Relaxed structures from a DFT study of interstitial Pt in GaAlAs2 (P-4m2)

They can include metastable forms and reference structures, such as a clean host or a free molecule. Learned potentials proposed many of the starting structures, and made any amorphous part.

A periodic cell (Al12As24Ga12Pt, charge -2), relaxed in r2SCAN:
49
Lattice="-4.0142 -8.0284 -5.6691 4.0142 -8.0284 5.6691 -8.0284 4.0142 5.6691" pbc="T T T"
Ga -4.014 -8.076 -5.559
Pt -4.035 -8.027 -2.957
Al -2.149 -6.195 -2.974
Al -2.203 -9.888 -2.92
Al -5.825 -6.151 -2.902
As -2.019 -4.162 -1.592
As -2.017 -11.929 -1.533
As -5.949 -4.084 -1.491
As -6.172 -8.053 -1.274
As -1.852 -8.03 -1.293
Ga -7.975 -4.05 -0.083
Ga -3.934 -4.012 -0.064
Ga -3.94 -12.079 -0.007
Ga -4.003 -8.032 -0.044
As 0.019 -13.808 1.096
As 0.014 -2.33 1.108
As -3.98 -10.056 1.405
As 0.071 -10.041 1.422
As -3.976 -6.001 1.378
As 0.058 -6.043 1.435
As -8.03 -2.071 1.386
As -3.909 -2.037 1.397
As -8.103 -5.965 1.453
Al -5.958 -2.062 2.745
Al -5.987 -10.072 2.824
Al -1.967 -10.074 2.808
Al -6 -5.99 2.751
Al -1.98 -6.013 2.816
Al -1.799 -1.907 2.767
Al 2.034 -6.024 2.883
As -5.946 -7.992 4.131
As -6.021 -12.073 4.237
As 2.035 -8.065 4.241
As -1.98 -8.05 4.213
As -5.959 -4.026 4.225
As -1.919 -3.978 4.199
As -5.978 -0.078 4.151
Ga -7.996 -7.797 5.45
Ga -8.038 -0.282 5.427
Ga -3.992 -8.076 5.648
Ga -3.932 -4.024 5.62
Ga 0.031 -8.058 5.657
Ga -7.881 -4.022 5.766
Ga -4.137 -0.001 5.803
As -3.951 -6.044 7.047
As 0.093 -6.059 7.093
As -4.016 -2.069 7.124
Al -5.951 -6.066 8.491
Al -1.942 -6.043 8.482

A periodic cell (Al12As24Ga12Pt, charge +1, atomic moments summing to 0.6 μB), relaxed in r2SCAN with forces of up to 0.11 eV/Å left:
49
Lattice="-4.0142 -8.0284 -5.6691 4.0142 -8.0284 5.6691 -8.0284 4.0142 5.6691" pbc="T T T"
Al -6.037 -6.028 -2.835
As -2.04 -12.077 -1.455
As -2.053 -8.007 -1.45
As -6.031 -8.039 -1.442
As -6.02 -4.031 -1.423
As -1.981 -4.025 -1.396
Ga -4.04 -8.02 -0.012
Ga -0.071 -7.878 -0.049
Ga -11.998 -4.032 0.018
Ga -8.026 -4.027 -0.022
Ga -4.005 -4.008 -0.009
As -4.039 -10.051 1.376
As -8.032 -6.038 1.374
As -4.004 -6.021 1.408
As -8.039 -2.035 1.407
As -3.994 -2.01 1.408
As 0.034 -2.016 1.44
As 0.01 -14.074 1.457
As -0.001 -6.004 1.458
As -0.02 -10.017 1.648
Al -6.055 -10.095 2.751
Al -9.99 -6.026 2.846
Al -6.026 -6.034 2.752
Al -2.021 -6.033 2.845
Al -10.018 -1.982 2.839
Al -6.031 -1.973 2.752
Al -1.989 -2.016 2.825
Al -2.124 -10.047 2.87
As -6.014 -12.047 4.232
As -5.895 -8.124 4.199
As -1.985 -4.021 4.233
As -5.925 -3.934 4.214
As -6.029 -0.018 4.228
As -1.978 -8.033 4.253
As 2.057 -8.016 4.281
Pt -6.982 -6.038 5.135
Ga -8.073 -8.21 5.594
Ga -4.021 -0.012 5.628
Ga -3.95 -8.048 5.692
Ga 0.033 -8.038 5.663
Ga 0 -4.051 5.654
Ga -3.957 -4.012 5.67
Ga -8.003 0.005 5.678
As -4.003 -6.022 7.086
As 0.004 -6.036 7.083
As -4.037 -2.001 7.065
Al -1.999 -6.032 8.493
Al -6.011 -2.043 8.5
Al -5.954 -6.017 8.571

A periodic cell (Al24As48Ga24Pt, charge +1, atomic moments summing to 0.6 μB), relaxed in r2SCAN with forces of up to 0.13 eV/Å left:
97
Lattice="8.0284 0 -11.3381 4.0142 12.0426 -5.6691 8.0284 4.0142 11.3381" pbc="T T T"
Al 10.053 10.036 -14.153
As 10.09 8.024 -12.753
As 14.039 12.041 -12.76
As 10.049 12.036 -12.739
Ga 8.103 3.993 -11.3
Ga 8.122 8.043 -11.308
Ga 12.077 8.029 -11.325
Ga 12.053 12.04 -11.316
As 8.05 1.987 -9.899
As 8.048 6.021 -9.905
As 12.054 6.025 -9.909
As 8.047 10.049 -9.908
As 12.045 10.035 -9.904
As 16.05 14.063 -9.914
Al 6.059 2 -8.475
Al 10.047 2.003 -8.491
Al 10.053 6.018 -8.492
Al 6.054 10.017 -8.487
Al 10.045 10.042 -8.493
Al 14.043 10.041 -8.494
Al 14.059 14.044 -8.483
Al 6.084 5.994 -8.424
As 10.034 4.011 -7.084
As 6.038 8.027 -7.061
As 10.035 8.031 -7.093
As 14.062 8.031 -7.09
As 6.033 12.029 -7.082
As 14.062 12.042 -7.075
As 10.031 12.052 -7.094
As 6.052 3.984 -7.042
Ga 4.024 0.007 -5.667
Ga 4.013 4.02 -5.667
Ga 12.036 4.018 -5.674
Ga 4.018 8.025 -5.658
Ga 12.044 8.031 -5.695
Ga 4.027 12.033 -5.669
Ga 8.041 12.032 -5.656
Ga 12.039 12.046 -5.693
Ga 8.05 3.998 -5.633
Ga 8.05 8.04 -5.646
Ga 16.047 12.044 -5.626
As 12.022 6.032 -4.262
As 12.037 10.04 -4.282
As 12.001 14.061 -4.275
As 4.014 2.013 -4.248
As 8.042 1.997 -4.221
As 4.019 6.021 -4.245
As 8.032 6.022 -4.243
As 4.019 10.037 -4.244
As 8.056 10.04 -4.218
As 16.093 10.004 -4.24
As 16.055 14.047 -4.206
Al 14.027 5.992 -2.883
Al 14.051 10.066 -2.916
Al 13.989 14.152 -2.888
Al 2.021 1.991 -2.823
Al 6.02 2.011 -2.836
Al 2.03 6.01 -2.815
Al 6.026 6.022 -2.839
Al 10.027 6.011 -2.833
Al 6.03 10.035 -2.834
Al 10.078 10.038 -2.809
As 9.981 12.085 -1.451
As 14.238 12.117 -1.52
As 2.04 4.003 -1.417
As 6.025 4.021 -1.431
As 10.045 4.013 -1.413
As 14.058 4.012 -1.419
As 14.126 7.947 -1.381
As 6.026 8.028 -1.427
As 10.011 8.009 -1.418
Pt 13.103 10.126 -0.507
Ga 11.995 12.247 -0.108
Ga 4.038 4.022 0.004
Ga 8.025 4.03 -0.015
Ga 12.052 3.99 -0.003
Ga 11.964 7.908 0.038
Ga 8.014 8.018 -0.002
Ga 8 12.064 0.003
As 4 2.016 1.408
As 8.025 6.023 1.423
As 7.991 10.046 1.398
As 12.067 5.95 1.471
As 12.062 14.074 1.453
As 12.017 9.853 1.672
Al 5.989 2.04 2.812
Al 6.026 6.026 2.839
Al 10.023 6.042 2.836
Al 10.016 14.045 2.837
Al 9.917 10.076 2.875
As 10.036 8.044 4.246
As 6.018 4.023 4.252
As 10.032 4.043 4.261
As 10.019 12.067 4.284
Ga 8.021 4.034 5.665
Ga 8.033 8.016 5.671
As 8.039 6.021 7.103

A periodic cell (Al12As24Ga12Pt), relaxed in r2SCAN:
49
Lattice="-4.0142 -8.0284 -5.6691 4.0142 -8.0284 5.6691 -8.0284 4.0142 5.6691" pbc="T T T"
Pt -4.808 -7.953 -3.624
Al -1.99 -5.954 -2.8
Al -6.046 -5.924 -2.775
As -2.022 -12.03 -1.436
As -2 -7.989 -1.424
As -6.027 -3.949 -1.36
As -2.024 -3.946 -1.427
As -6.018 -7.983 -1.297
Ga -4.002 -11.998 0.025
Ga -4.004 -3.973 0.025
Ga -3.975 -7.987 0.052
Ga -8.012 -3.962 0.059
As -3.978 -10.004 1.449
As -0.008 -10.019 1.383
As -8.007 -5.984 1.445
As -3.971 -5.969 1.447
As 0.007 -5.994 1.4
As -8.03 -1.951 1.447
As -3.997 -1.977 1.436
As 0.033 -13.728 1.534
As 0.072 -2.196 1.462
Al -6 -9.982 2.823
Al -5.984 -5.977 2.834
Al -6.003 -1.987 2.822
Al -1.974 -10.005 2.857
Al -10.004 -6.002 2.862
Al -1.971 -5.975 2.857
Al -2.008 -2 2.87
As -5.954 -11.998 4.222
As -5.982 -7.985 4.223
As 1.989 -8.006 4.169
As -6.014 -3.979 4.249
As -6.026 0.028 4.211
As -1.963 -7.99 4.257
As -1.994 -3.984 4.284
Ga -8.029 -7.95 5.561
Ga -8.053 -0.036 5.584
Ga -3.985 -7.997 5.664
Ga 0.052 -7.989 5.699
Ga -8.023 -3.987 5.671
Ga -4.009 -3.986 5.675
Ga -4.086 0.04 5.695
As -4.013 -5.996 7.083
As 0.007 -5.969 7.103
As -4.004 -1.974 7.09
Al -6.039 -5.999 8.45
Al -2.003 -5.985 8.484
Al -6.021 -1.969 8.472
Ga -3.98 -4.071 11.15

A periodic cell (Al12As24Ga12Pt, charge +2), relaxed in HSE06 with forces of up to 0.13 eV/Å left:
49
Lattice="-4.0142 -8.0284 -5.6691 4.0142 -8.0284 5.6691 -8.0284 4.0142 5.6691" pbc="T T T"
Al -6.01 -5.989 -2.815
Al -1.996 -5.983 -2.801
As -6.008 -7.996 -1.438
As -2.018 -7.97 -1.389
As -6.013 -3.998 -1.412
As -2.006 -4.004 -1.39
As -2.096 -11.795 -1.284
Ga -4.034 -7.988 0.004
Ga -0.02 -7.965 0.007
Ga -8.015 -4.021 -0.005
Ga -4.013 -3.991 0.012
Ga 0.006 -3.952 0.009
Ga 0.043 -11.994 0.198
As -4.009 -9.98 1.443
As -8.041 -6.022 1.409
As -4.014 -5.993 1.427
As -0.015 -5.948 1.448
As -4.012 -1.997 1.431
As -0.013 -1.954 1.422
As 0.016 -14.043 1.471
As -0.007 -9.923 1.473
As -8.028 -2.056 1.458
Al -6.038 -10.134 2.79
Al -6.03 -5.953 2.799
Al -2.024 -6.012 2.846
Al -10.051 -5.902 2.803
Al -6.005 -1.974 2.833
Al -2.012 -1.962 2.831
Al 2.005 -10.051 2.876
Al -2.018 -10.032 2.869
Pt -8.146 -8.738 3.403
As -1.986 -8.008 4.247
As -2.034 -3.981 4.246
As -6.047 0.015 4.239
As -6.017 -12.051 4.259
As 2.003 -8.042 4.273
As -5.969 -7.887 4.315
As -6.062 -3.968 4.253
Ga -4.054 -4.209 5.593
Ga -4.018 0.05 5.586
Ga -8.022 -11.995 5.667
Ga -3.908 -8.114 5.731
Ga -0.003 -8.035 5.683
Ga -0.127 -4.053 5.771
As -3.977 -2.012 6.927
As -4.032 -6.073 7.121
As 0.002 -6.048 7.125
Al -6.006 -2.179 8.398
Al -2.005 -6.02 8.518

A periodic cell (Al12As24Ga12Pt, charge +1, net moment 1 μB), relaxed in HSE06:
49
Lattice="-4.0142 -8.0284 -5.6691 4.0142 -8.0284 5.6691 -8.0284 4.0142 5.6691" pbc="T T T"
Pt -4.734 -8.021 -3.549
Al -6.069 -5.941 -2.795
As -2.011 -12.075 -1.415
As -1.991 -8.028 -1.399
As -2.023 -3.983 -1.413
As -5.982 -8.026 -1.304
As -6.022 -3.992 -1.34
Ga -3.993 -12.035 0.035
Ga -3.996 -4.022 0.04
Ga -3.954 -8.025 0.082
Ga -8.021 -4.004 0.067
As -0.003 -10.06 1.407
As -8 -6.024 1.448
As 0.01 -6.009 1.406
As -8.02 -1.992 1.45
As -4.012 -2.011 1.427
As -3.977 -10.05 1.462
As -3.966 -6.007 1.462
As 0.057 -2.263 1.542
As 0.037 -13.779 1.558
Al -6 -10.028 2.83
Al -5.981 -6.017 2.843
Al -6.005 -2.029 2.831
Al -1.976 -10.051 2.865
Al -9.976 -6.044 2.894
Al -1.965 -6.009 2.861
Al -2.046 -2.079 2.862
Al -9.989 -1.983 2.892
As -5.976 -12.044 4.248
As -5.963 -8.029 4.226
As 1.977 -8.035 4.172
As -5.999 -0.005 4.205
As -1.967 -8.031 4.256
As -6.009 -4.019 4.255
As -1.994 -4.033 4.311
Ga -8.004 -7.985 5.552
Ga -8.025 -0.052 5.558
Ga -3.974 -8.035 5.674
Ga 0.034 -8.028 5.689
Ga -8.008 -4.019 5.678
Ga -4.015 -4.024 5.685
Ga -4.073 0.003 5.7
As -4.011 -6.031 7.088
As -0.001 -6.016 7.1
As -3.993 -2.014 7.093
Al -6.025 -6.043 8.458
Al -2.009 -6.019 8.485
Al -6.012 -1.991 8.466
Ga -4.018 -4.047 11.156

A periodic cell (Al12As24Ga12Pt), relaxed in HSE06:
49
Lattice="-4.0142 -8.0284 -5.6691 4.0142 -8.0284 5.6691 -8.0284 4.0142 5.6691" pbc="T T T"
Al -5.958 -6.051 -2.851
As -2.192 -8.106 -1.478
As -1.989 -4.045 -1.456
As -1.965 -12.05 -1.429
As -5.998 -8.048 -1.427
As -5.971 -4.046 -1.447
Ga -3.952 -12.046 0.008
Ga -7.995 -8.004 -0.002
Ga -7.984 -4.022 -0.044
Ga -3.973 -4.017 -0.016
Ga -4.056 -8.023 0.082
Ga -0.049 -8.091 0.158
As -7.973 -1.993 1.313
As 0.035 -14.09 1.372
As -3.978 -10.052 1.446
As 0.04 -10.114 1.448
As -7.982 -5.998 1.422
As -3.961 -6.015 1.422
As 0.021 -2.086 1.382
As -3.934 -1.991 1.367
As 0.023 -6.034 1.475
Al -10.026 -6.064 2.792
Al -5.959 -6.012 2.826
Al -10.025 -2.024 2.794
Al -5.903 -1.981 2.789
Al -1.962 -2.031 2.834
Al -1.975 -10.051 2.854
Al -5.968 -10.035 2.871
Al -1.98 -6.012 2.874
Pt -7.937 -3.276 3.58
As -5.99 -12.061 4.235
As -5.97 -8.015 4.245
As -1.958 -8.031 4.248
As 2.061 -8.035 4.226
As -5.668 -4.023 4.161
As -5.971 -0.008 4.243
As -1.953 -4.011 4.286
Ga -7.988 -8.069 5.641
Ga 0.067 -8.016 5.649
Ga -8.008 -0.079 5.625
Ga -3.966 -7.939 5.657
Ga -7.988 3.952 5.663
Ga -3.888 -3.966 5.808
As -3.952 -6.01 7.142
As 0.056 -6.029 7.088
As -3.96 -1.946 7.141
Al -5.976 -6.035 8.521
Al -1.934 -6.038 8.521
Al -5.981 -2.009 8.52

A periodic cell (Al12As24Ga12Pt, charge -1, net moment 1 μB), relaxed in HSE06:
49
Lattice="-4.0142 -8.0284 -5.6691 4.0142 -8.0284 5.6691 -8.0284 4.0142 5.6691" pbc="T T T"
Al -6.05 -6.05 -2.82
Al -2.037 -5.958 -2.745
As -2.017 -11.785 -1.585
As -5.985 -3.999 -1.46
As -5.979 -8.06 -1.424
As -2.014 -3.939 -1.403
As -1.998 -7.932 -1.301
Ga -3.942 -12.028 -0.063
Ga -0.093 -12.012 -0.072
Ga -7.917 -4.131 -0.006
Ga -4.015 -4 0.019
Ga -0.131 -0.12 -0.023
Ga -3.997 -8.034 0.067
Ga 0.019 -8.029 0.066
Pt -10.058 -3.374 0.942
As -0.088 -13.944 1.424
As -4.023 -10.064 1.423
As 0.008 -10.056 1.412
As -7.92 -6.125 1.41
As -4.003 -6.004 1.448
As 0.035 -6.014 1.447
As -0.086 -2.112 1.404
As -4.019 -1.996 1.429
As -7.971 -1.929 1.473
Al -10.027 -5.552 2.537
Al -6.024 -10.077 2.821
Al -2.003 -10.016 2.809
Al -1.983 -6.01 2.835
Al -5.983 -6.085 2.883
Al 2.028 -5.878 2.868
Al -6 -2.057 2.872
Al -2.025 -2.049 2.854
As -6.009 -12.112 4.108
As -1.998 -8.022 4.23
As 1.966 -7.962 4.179
As -6.03 -8.096 4.274
As -6.027 -4.062 4.268
As -2.013 -4.032 4.278
As -6.002 -0.04 4.253
Ga -4.004 -8.04 5.662
Ga 0.007 -8.018 5.664
Ga -4.02 -4.042 5.697
Ga -8.031 -0.056 5.655
Ga -3.974 -0.065 5.657
As -4.024 -6.048 7.08
As 0.001 -6.009 7.063
As -4.021 -2.034 7.093
Al -2.004 -6.097 8.466
Al -6.024 -5.986 8.488

A periodic cell (Al12As24Ga12Pt, charge -2), relaxed in HSE06 with forces of up to 0.13 eV/Å left:
49
Lattice="-4.0142 -8.0284 -5.6691 4.0142 -8.0284 5.6691 -8.0284 4.0142 5.6691" pbc="T T T"
Al -2.035 -10.053 -2.832
Al -6.025 -5.968 -2.817
Al -2.065 -6.018 -2.767
As -1.947 -12.093 -1.465
As -2.043 -8.051 -1.397
As -6.048 -8.004 -1.444
As -6.042 -3.958 -1.406
As -2.007 -3.956 -1.435
Ga -4.061 -8.056 0.007
Ga -8.052 -3.992 0.003
Ga -4.013 -3.999 -0.014
Ga -0.043 -8.058 0.071
As -0.01 -14.044 1.436
As -4.053 -10.079 1.387
As -0.047 -10.09 1.446
As -8.089 -6.013 1.375
As -4.054 -6.033 1.4
As -0.019 -5.978 1.397
As -0.015 -1.983 1.406
As -4.027 -2.11 1.535
As -8.082 -2.118 1.558
Al -6.094 -10.051 2.753
Al -6.09 -6.06 2.787
Al 2.007 -6.122 2.838
Al -2.071 -9.928 2.895
Al 1.947 -9.894 2.913
Al -2.021 -6.059 2.862
Al -6.05 -2.111 2.909
Al -1.996 -2.01 2.855
Pt -3.554 -7.955 3.758
As -0.994 -7.99 3.913
As -6.022 -8.067 4.114
As -2.03 -4.032 4.245
As -6.043 0.007 4.178
As -6.032 -11.972 4.282
As -6.088 -4.113 4.289
As 1.919 -7.979 4.385
Ga 3.975 -7.994 5.633
Ga 0.031 -4.045 5.605
Ga -8.007 0.015 5.649
Ga -4.061 -0.003 5.635
Ga -7.949 -8.031 5.669
Ga -4.055 -4.073 5.662
Ga -3.343 -8.051 6.187
Ga -0.908 -8.038 6.347
As -4.07 -2.032 7.004
As -4.081 -5.96 7.2
As -0.011 -5.92 7.172
Al -2.035 -5.925 8.54

A periodic cell (Al12As24Ga12Pt, charge +4), relaxed in HSE06:
49
Lattice="-4.0142 -8.0284 -5.6691 4.0142 -8.0284 5.6691 -8.0284 4.0142 5.6691" pbc="T T T"
Pt -3.304 -8.092 -3.377
Al -6.145 -6.013 -2.788
As -2.031 -12.087 -1.424
As -6.042 -8.04 -1.416
As -6.036 -4.005 -1.419
As -2.046 -4.006 -1.403
As -2.077 -8.004 -1.268
Ga -4.06 -4.052 0.001
Ga -8.027 -4.024 0.002
Ga -4.116 -8.043 0.088
As -4.017 -10.071 1.433
As -0.011 -10.073 1.441
As -7.952 -6.046 1.383
As -4.002 -6.018 1.43
As -0.01 -6.042 1.424
As -0.156 -2.129 1.405
As -7.966 -2.006 1.381
As -4.035 -2.027 1.381
As -0.123 -13.978 1.456
Al -6.03 -10.059 2.793
Al -2.03 -10.04 2.837
Al -9.87 -6.104 2.799
Al -5.983 -6.061 2.825
Al -2.018 -6.046 2.831
Al -9.898 -1.959 2.79
Al -6.001 -2.018 2.802
Al -2.134 -2.037 2.878
As -5.961 -12.073 4.193
As -5.96 -8.072 4.213
As -1.988 -8.041 4.23
As 1.962 -8.049 4.244
As -5.965 -4.03 4.186
As -2 -4.05 4.234
As -5.968 -0.002 4.197
Ga -7.967 -7.904 5.512
Ga -7.961 -0.177 5.504
Ga -3.978 -8.02 5.645
Ga -0.024 -8.037 5.674
Ga -7.835 -4.053 5.679
Ga -3.993 -4.041 5.657
Ga -0.027 -4.005 5.662
Ga -4.022 -0.05 5.665
As -4.017 -6.04 7.063
As -0.026 -6.023 7.053
As -4.01 -2.044 7.065
Al -2.021 -6.038 8.443
Al -5.994 -6.038 8.459
Al -5.994 -2.032 8.45
Ga -3.976 -4.003 11.101

A periodic cell (Al12As24Ga12Pt, charge +3, net moment 1 μB), relaxed in HSE06:
49
Lattice="-4.0142 -8.0284 -5.6691 4.0142 -8.0284 5.6691 -8.0284 4.0142 5.6691" pbc="T T T"
Pt -4.759 -8.029 -3.356
Al -6.107 -5.931 -2.866
As -2.023 -12.068 -1.42
As -1.973 -8.035 -1.385
As -6.008 -4.023 -1.359
As -2.039 -3.99 -1.428
As -5.949 -8.03 -1.233
Ga -3.996 -12.011 0.025
Ga -8.023 -4.014 0.041
Ga -3.999 -4.046 0.029
Ga -3.904 -8.033 0.125
As -0.001 -10.045 1.449
As -7.965 -6.023 1.435
As 0.019 -6.017 1.438
As 0.123 -2.141 1.447
As -7.999 -2.003 1.433
As -4.041 -2.006 1.399
As 0.098 -13.908 1.459
As -3.988 -10.065 1.489
As -3.964 -6.005 1.48
Al -6.013 -10.022 2.845
Al -2.08 -2.1 2.795
Al -6.011 -2.041 2.832
Al -1.985 -10.045 2.869
Al -9.936 -6.034 2.882
Al -5.974 -6.029 2.857
Al -1.965 -6.017 2.862
Al -9.953 -2.009 2.881
As 1.972 -8.026 4.201
As -6.019 0.004 4.201
As -5.997 -12.043 4.274
As -5.975 -8.038 4.259
As -1.988 -8.03 4.265
As -6.006 -4.021 4.255
As -1.977 -4.012 4.291
Ga -8.028 -7.913 5.547
Ga -8.052 -0.112 5.546
Ga -3.98 -8.028 5.684
Ga 0.006 -8.021 5.67
Ga -7.987 -4.02 5.673
Ga -4.013 -4.018 5.661
Ga -4.121 -0.002 5.706
As -4.007 -6.015 7.079
As -0.039 -6.01 7.077
As -3.977 -2.025 7.085
Al -6 -6.026 8.466
Al -2.032 -6 8.488
Al -5.988 -1.99 8.469
Ga -4.047 -4.021 11.183

A periodic cell (Al12As24Ga12Pt, charge +2), relaxed in HSE06:
49
Lattice="-4.0142 -8.0284 -5.6691 4.0142 -8.0284 5.6691 -8.0284 4.0142 5.6691" pbc="T T T"
Al -6.013 -5.987 -2.808
Al -2.002 -5.992 -2.789
As -2.191 -11.912 -1.45
As -6.01 -8.002 -1.44
As -2.022 -8.002 -1.41
As -6.016 -3.996 -1.405
As -2.007 -3.991 -1.404
Ga -0.013 -16.01 -0.016
Ga -4.029 -7.986 -0.009
Ga -0.017 -7.993 -0.014
Ga -8.008 -4.019 0.012
Ga -4.006 -3.984 0.004
Ga -0.004 -3.961 0.002
Ga 0.044 -12.024 0.169
As -4.013 -9.98 1.428
As -0.02 -9.963 1.439
As -8.033 -6.022 1.422
As -4.001 -5.986 1.408
As -0.032 -5.978 1.408
As -4.02 -2.002 1.438
As -0.034 -1.952 1.395
As 0.015 -14.055 1.469
As -8.027 -2.055 1.48
Al 1.927 -6.091 2.836
Al -2.019 -6.005 2.846
Al -10.074 -5.926 2.773
Al -6.004 -5.948 2.786
Al -2.013 -1.97 2.828
Al -5.976 -10.104 2.869
Al -2.022 -10.032 2.871
Al 1.982 -10.033 2.865
Al -6.004 -1.985 2.852
Pt -8.054 -8.733 3.409
As -5.864 -7.918 4.247
As -2.006 -3.981 4.247
As -6.05 0.02 4.24
As -6.01 -12.058 4.284
As -2.015 -8.008 4.255
As 1.976 -8.03 4.271
As -6.036 -3.984 4.259
Ga -4.021 -4.148 5.623
Ga -4.023 0.063 5.586
Ga -0.015 -8.043 5.692
Ga -3.894 -8.079 5.816
Ga -0.107 -4.045 5.801
As -4.026 -1.979 6.948
As 0.004 -6.051 7.132
As -4.027 -6.026 7.148
Al -2 -6.011 8.529

A periodic cell (Al12As24Ga12Pt, charge +2), relaxed in DD-RSH-CAM with forces of up to 0.16 eV/Å left:
49
Lattice="-4.0142 -8.0284 -5.6691 4.0142 -8.0284 5.6691 -8.0284 4.0142 5.6691" pbc="T T T"
Al -2.026 -9.934 -2.861
Al -6.007 -5.989 -2.814
Al -1.997 -5.978 -2.798
As -6.007 -8 -1.445
As -2.02 -7.974 -1.398
As -6.017 -3.999 -1.415
As -1.999 -3.995 -1.389
As -2.102 -11.806 -1.281
Ga -4.033 -7.993 0
Ga -0.021 -7.964 0.006
Ga -8.017 -4.027 -0.003
Ga -4.013 -3.989 0.008
Ga 0.011 -3.961 0.016
Ga 0.03 -11.998 0.173
As -8.041 -6.034 1.418
As -4.01 -5.991 1.428
As -4.013 -2 1.438
As -0.013 -1.954 1.423
As 0.017 -14.04 1.477
As -4.013 -9.978 1.452
As -0.007 -9.922 1.472
As -0.008 -5.954 1.468
As -8.032 -2.058 1.463
Al -6.045 -10.119 2.799
Al -6.025 -5.963 2.796
Al -2.023 -6.013 2.846
Al -6.01 -1.976 2.831
Al -2.011 -1.965 2.827
Al -2.016 -10.035 2.865
Al 1.999 -10.043 2.875
Pt -8.127 -8.705 3.364
As -1.986 -8.009 4.242
As -6.063 -3.973 4.243
As -2.04 -3.978 4.24
As -6.049 0.013 4.232
As -6.017 -12.046 4.256
As 2 -8.032 4.275
As -5.952 -7.888 4.313
Ga -4.059 -4.21 5.59
Ga -4.019 0.034 5.583
Ga -8.021 -11.993 5.67
Ga -3.907 -8.11 5.736
Ga -0.005 -8.035 5.686
Ga -0.132 -4.051 5.767
As -3.982 -2.03 6.925
As -4.032 -6.068 7.136
As 0.005 -6.043 7.133
Al -5.999 -2.15 8.422
Al -2.001 -6.017 8.519

A periodic cell (Al12As24Ga12Pt, charge +1, net moment 1 μB), relaxed in DD-RSH-CAM:
49
Lattice="-4.0142 -8.0284 -5.6691 4.0142 -8.0284 5.6691 -8.0284 4.0142 5.6691" pbc="T T T"
Pt -4.738 -8.021 -3.544
Al -6.067 -5.944 -2.792
As -2.01 -12.075 -1.42
As -1.995 -8.028 -1.405
As -2.021 -3.983 -1.419
As -5.993 -8.026 -1.305
As -6.024 -3.991 -1.344
Ga -3.992 -12.033 0.035
Ga -3.995 -4.02 0.038
Ga -3.96 -8.027 0.08
Ga -8.021 -4.007 0.07
As -0.004 -10.06 1.408
As 0.01 -6.009 1.413
As -4.009 -2.013 1.437
As -3.977 -10.051 1.47
As -8 -6.026 1.459
As -3.966 -6.006 1.464
As 0.055 -2.254 1.538
As -8.02 -1.99 1.452
As 0.037 -13.789 1.555
Al -6.002 -10.03 2.83
Al -5.978 -6.016 2.842
Al -6.005 -2.03 2.83
Al -1.974 -10.05 2.865
Al -9.98 -6.043 2.892
Al -1.966 -6.01 2.861
Al -2.043 -2.077 2.868
Al -9.989 -1.983 2.889
As -5.973 -12.044 4.245
As -5.962 -8.029 4.218
As 1.976 -8.035 4.168
As -5.998 -0.005 4.196
As -1.963 -8.03 4.252
As -6.008 -4.018 4.25
As -1.995 -4.036 4.307
Ga -8.001 -7.99 5.55
Ga -8.022 -0.05 5.557
Ga -3.973 -8.033 5.671
Ga 0.036 -8.03 5.692
Ga -8.009 -4.018 5.675
Ga -4.016 -4.026 5.687
Ga -4.077 0.005 5.703
As -4.01 -6.034 7.096
As 0.002 -6.014 7.105
As -3.993 -2.013 7.098
Al -6.027 -6.044 8.458
Al -2.007 -6.017 8.485
Al -6.011 -1.992 8.466
Ga -4.018 -4.045 11.16

A periodic cell (Al12As24Ga12Pt), relaxed in DD-RSH-CAM with forces of up to 0.11 eV/Å left:
49
Lattice="-4.0142 -8.0284 -5.6691 4.0142 -8.0284 5.6691 -8.0284 4.0142 5.6691" pbc="T T T"
Al -5.961 -6.052 -2.85
As -2.187 -8.104 -1.478
As -5.974 -4.047 -1.451
As -1.987 -4.048 -1.462
As -1.962 -12.049 -1.435
As -5.996 -8.048 -1.431
Ga -3.952 -12.043 0.005
Ga -7.996 -8.001 -0.004
Ga -7.983 -4.019 -0.038
Ga -3.973 -4.017 -0.017
Ga -4.053 -8.027 0.082
Ga -0.046 -8.091 0.153
As -7.973 -1.982 1.316
As 0.031 -14.093 1.377
As -7.982 -5.999 1.431
As -3.961 -6.014 1.425
As 0.021 -2.087 1.385
As -3.93 -1.993 1.373
As -3.978 -10.055 1.455
As 0.04 -10.115 1.451
As 0.024 -6.037 1.482
Al -10.027 -6.063 2.794
Al -5.958 -6.01 2.828
Al -10.027 -2.025 2.79
Al -5.903 -1.983 2.788
Al -1.959 -2.031 2.835
Al -1.973 -10.051 2.854
Al -5.97 -10.036 2.872
Al -1.981 -6.011 2.873
Pt -7.939 -3.272 3.573
As -5.986 -12.061 4.233
As -5.971 -8.014 4.238
As -1.955 -8.031 4.241
As 2.06 -8.035 4.219
As -5.678 -4.023 4.167
As -5.974 -0.01 4.237
As -1.957 -4.011 4.281
Ga -7.986 -8.071 5.641
Ga 0.068 -8.017 5.65
Ga -8.008 -0.083 5.626
Ga -3.966 -7.936 5.652
Ga -7.988 3.952 5.662
Ga -3.89 -3.969 5.81
As 0.055 -6.026 7.09
As -3.96 -1.943 7.143
As -3.952 -6.013 7.15
Al -5.977 -6.036 8.521
Al -1.933 -6.038 8.522
Al -5.979 -2.009 8.52
